| compound | space group | case | functional | quadrupole coupling eQVzz/h of ⁶⁷Zn [MHz] | field-gradient asymmetry η | net spin on the atom (in its Voronoi cell) [electrons] | net s spin on the atom (in its PAW sphere) [electrons] | net p spin on the atom (in its PAW sphere) [electrons] | net d spin on the atom (in its PAW sphere) [electrons] |
|---|---|---|---|---|---|---|---|---|---|
| GaInO4Zn | P2/m, #10 | Os_Ga, Ga and Zn ordered in rows, charge +3, spin 1, about Cs symmetry, nucleus: Zn with 4 O at 1.91 to 2.10 Å, 3.32 Å from the atom with the most spin, mean of 2 alike | HSE06 | 19.7 | 0.45 | 0.005 | 0.001 | 0.002 | 0.001 |
| wurtzite OZn | - | P_O, charge 0, spin 1/2, about C1 symmetry, nucleus: Zn with 3 O at 1.94 to 1.97 Å and 1 P at 2.27 Å, 2.27 Å from the atom with the most spin | HSE06 | 11.5 | 0.73 | 0.057 | 0.004 | 0.017 | 0.018 |